Formula  Symmetry  Case  Functional  Site spin magnetisation (Voronoi-cell integration) [electrons]
ordered Hf0.5Zr0.5O2  #7  N_O-Sr_Hf, polar orthorhombic phase, Hf and Zr in alternate (001) planes, charge 0, spin 1/2, on the O site with 2 Hf and 1 Zr at a mean 2.11 Å, about C1 symmetry, nucleus: Hf with 7 O at 1.99 to 2.64 Å and 1 N at 2.17 Å, 2.17 Å from the atom with the most spin  PBEsol on HSE06 geometries  -0.001
Si  -  Pt_Si-Sb_Si, charge 0, spin 1/2, about Cs symmetry, nucleus: Si with 1 Pt at 2.30 Å and 3 Si at 2.32 to 2.41 Å, 2.3 Å from the atom with the most spin, mean of 2 alike  DD-PBE0 on HSE06 geometries  0.054